Simulation summary

ωB97X-D3(BJ) run on gaseous GeBrI2⁻, singlet, anion of: bromodiiodogermyl radical finished: Hirshfeld charge on the Ge atom = 0.02 e, Hirshfeld charge on the Br atom = -0.33 e, Hirshfeld charge on each I atom = -0.34 e
CCSD(T)//ωB97X-D3(BJ) run on SiClI3 → SiI3 + Cl (gas phase) (remark: not checked against measurements) finished: bond dissociation energy at 0 K = 4.26 eV
PBE0-D3(BJ) run on the gas-phase reaction Mo(OiPr)4 → Mo(OH)(OiPr)3 + propene (remark: not checked against measurements; a ground state's spin is unsure) finished: reaction enthalpy at 298 K = 80.0 kJ/mol, reaction entropy at 298 K and 1 bar = 184 J/(mol K)
PBE0-D3(BJ)//ωB97X-D3(BJ) run on gaseous Zr(NH2)4, name: tetraamidozirconium (remark: not checked against measurements) finished: vertical ionization energy = 8.48 eV, adiabatic ionization energy = 7.91 eV
ωB97M-V//r²SCAN+rVV10 run on SiCl4 adsorbed on amorphous Al2O3 with 7.2 OH per nm², coverage 0.90 per nm², intact (remark: not checked against measurements; one small patch, and a learned potential made the glass; the surface is metastable, as it has a lower form; a bond of the surface opens) finished: adsorption energy (negative if bound) = -0.95 eV
HSE06-D3(BJ) on r²SCAN+rVV10 geometries run on parallel vdW bilayer with the lower WSe2 layer on AbA sites and the upper MoSe2 layer on BcB sites, bottom-up stacking notation, uppercase anions, strained into a commensurate 1×1 cell (remark: not checked against measurements) finished: electrostatic potential step (vacuum above minus below) = -73.3 mV
HSE06 run on α-quartz SiO2 (P3_221), F–F defect pair (F_i–F_i), charge -1, spin 1/2, about C1 symmetry, nucleus: F with 1 Si at 1.66 Å, part of the defect, 3.49 Å from the atom with the most spin (remark: this charge is never the stable one; HSE06, which gave the structure, may spread the hole too far; in a test radical the isotropic part was over 25% off the all-electron value) finished: principal ¹⁹F hyperfine value (smallest in size) = -17.1 MHz, principal ¹⁹F hyperfine value (middle in size) = -20.2 MHz, principal ¹⁹F hyperfine value (largest in size) = 41.8 MHz, core-polarization part of the isotropic ¹⁹F hyperfine coupling = -13.6 MHz
transition-state theory on optB88-vdW//r²SCAN+rVV10 run on a-Si3N4 slab terminated by NH2 (4.3 nm⁻²) and NH (4.3 nm⁻²), reaction N-H* + MoCl5 → N-MoCl4* + HCl, A = 1.16 nm², P = 10 Pa (remark: r2SCAN+rVV10 missed its lab check on sticking probabilities; its edge-sharing tetrahedra may be unusually reactive; one patch of a glass that a learned potential made; the slab has a lower form) finished: log10 of the reaction probability per collision (250 °C) = 0.0
rev-vdW-DF2//r²SCAN+rVV10 run on OH-covered Cu2O(100) (5.6 bridging OH per nm²), a model for native Cu oxide, reaction O-H* + Mo(cht)(CO)3 → O-Mo(CO)3(cht·H)* (Mo(cht)(CO)3 = tricarbonyl(cycloheptatriene)molybdenum), slab cell with a surface area of 1.43 nm² (remark: r2SCAN+rVV10 missed its lab check on barriers; a higher saddle may lie on the way) finished: activation barrier (from the adsorbed state) = 0.83 eV, transition-state energy (relative to the separated reactants) = 0.06 eV
r²SCAN ΔSCF on r²SCAN+rVV10 geometries run on (2×2)-O_hcp/Ru(0001) at θ_O = 0.25, C atom (bonded to 4 C) of intact adsorbed tBuCOOH, adsorbate coverage of 0.99 per nm² (remark: not checked against measurements) finished: initial-state part of the C 1s shift (relative to C bonded to 4 C in gaseous tBuCOOH, after adding the adsorbate-free surface's work function) = 0.96 eV
ωB97M-V/SMD//B3LYP-D4 run on reaction SiH(SiH3)(OH)-SiH3 + HF (Si-Si cleavage, aqueous, Si cluster model), with 3 extra explicit water molecules and 1 M etchant, via an associative route (remark: this method missed its lab check; in ωB97M-V/SMD it lies below a neighboring minimum, so is no barrier from that side) finished: Gibbs energy of the first transition state relative to the separated reactants (Si-F forms and 2 H transfers, 25 °C) = 57.1 kJ/mol
r²SCAN ΔSCF on HSE06 geometries run on SiO2/Si(111) interface, Si atom (bonded to 4 Si at 2.34 to 2.35 Å; 2.6 Å from the defect's centre; 1.3 Å into the Si from the interface) at interstitial H (charge -1; 3.0 Å into the Si from the interface) in a stack (remark: atoms' shifts narrowly missed their lab check; one small model of the interface; the frozen core made Si's shifts 12% too large in test molecules) finished: core-level Si 2p binding-energy shift (relative to the mean line inside the Si without the defect) = -0.71 eV
r²SCAN+rVV10//rev-vdW-DF2 run on dissociation of adsorbed SiHF into adsorbed SiF and an adsorbed H atom on Ni-terminated δ-Ni2Si(100) (axes b < a < c) (remark: the same calculation in rev-vdW-DF2 missed its lab check; the top lies below the separated reactants or products) finished: activation barrier from the adsorbed reactant = 0.31 eV
r²SCAN+rVV10 run on SiH3 adsorbed on the hydroxylated monoclinic ZrO2 (-111) surface (4.5 bridging OH/nm²), molecular adsorption, coverage 0.75 nm⁻² (remark: a bond of the surface opens) finished: net Bader charge on the adsorbate = 0.62 e, vacuum level shift on adsorption = 0.21 eV, magnitude of the adsorbate's Hirshfeld spin moment = 0.27 μB
transition-state theory on ωB97M-V//r²SCAN+rVV10 run on hydrogen-covered silicon (001) 2×1 surface, reaction AsH3(g) + H* → AsH2* + H2(g) (exchange with a surface group; the two bonds swap partners) at a surface Ge atom next to Si, lateral cell area of 2.36 nm² (remark: not checked against measurements) finished: log10 of the rate of crossing the barrier in s⁻¹ (from the gas at 1 Torr, per free site, 400 °C) = -13.0, log10 of the rate of crossing the barrier in s⁻¹ (from the gas at 1 Torr, per free site, 600 °C) = -9.2, log10 of the rate of crossing the barrier in s⁻¹ (from the gas at 1 Torr, per free site, 800 °C) = -6.8, log10 of the rate of crossing the barrier in s⁻¹ (from the gas at 1 Torr, per free site, 1000 °C) = -5.1, log10 of the rate constant of crossing the barrier in s⁻¹ (from the adsorbed state, 400 °C) = -4.9
r2SCAN run on missing O atom with H added, near the boundary of amorphous HfO2 on amorphous InGa3Zn2O8, 2.5 Å into the a-InGa3Zn2O8 from interface 1 (remark: one site in one model; includes a wider rearrangement of the stack; a lower structure may be missing; the passivant doesn't stay bonded at the defect; not checked against measurements) finished: binding energy (positive if bound) relative to interstitial H 4.9 Å into the amorphous InGa3Zn2O8 (Fermi level at the VBM of amorphous InGa3Zn2O8) = 0.16 eV, binding energy (positive if bound) relative to interstitial H 4.9 Å into the amorphous InGa3Zn2O8 (Fermi level at mid-gap of amorphous InGa3Zn2O8) = 0.16 eV, binding energy (positive if bound) relative to interstitial H 4.9 Å into the amorphous InGa3Zn2O8 (Fermi level at the CBM of amorphous InGa3Zn2O8) = 0.16 eV